Simulation summary

* ordered W0.75Mo0.25Si2(010) (space group Cmmm, no. 65), slab thickness = 3.9 Å: DFT (LDA) (remark: doubtful: it includes the strain energy of another functional's geometry) surface formation energy 2.68 J m⁻²
* Pb2LaNbS5O (space group Pmm2, no. 25): MACE-MPA-0 (machine-learned potential) mean atomic volume 26.9 Å³ per atom